Ti₃HfN₂ (Amm2)
functional: DFT (r2SCAN)
softest optical mode frequency at q = 0 (negative if unstable): 65.75 cm⁻¹